DFT results

[DFT (r2SCAN)] HfNbFe3Rh (P4mm): formation enthalpy = -0.18 eV atom⁻¹
[DFT (r2SCAN)] B5C2 (Aea2): formation enthalpy = -0.11 eV atom⁻¹
[DFT (r2SCAN)] SnSi6 (C2/m): formation enthalpy = 0.04 eV atom⁻¹
[r²SCAN+rVV10] Mg-Ni-Bi compound MgNi2Bi (P3), non-spin-polarized: formation enthalpy = -0.10 eV atom⁻¹
[DFT (r2SCAN)] Co-Ni-Ga compound CoNi6Ga (P4/mmm): formation enthalpy = -0.13 eV atom⁻¹
[DFT (r2SCAN)] Cu5C2S (P63mc): formation enthalpy = 0.20 eV atom⁻¹
[DFT (r2SCAN)] ScW2N5 (P-1): formation enthalpy = -0.91 eV atom⁻¹
[DFT (r2SCAN)] magnesium boride (Mg5B4) (R-3m): formation enthalpy = -0.11 eV atom⁻¹
[DFT (r2SCAN)] scandium carbide (Sc4C3) (I4/mmm): formation enthalpy = -0.49 eV atom⁻¹
[DFT (r2SCAN)] LaInO3 (Pnma): formation enthalpy = -2.77 eV atom⁻¹
[DFT (r2SCAN)] Cr-Ir compound CrIr (P4/mmm): formation enthalpy = -0.24 eV atom⁻¹
[r²SCAN+rVV10] silver bismuth gallium oxide (AgBi2GaO5) (P4/nmm): formation enthalpy = -1.20 eV atom⁻¹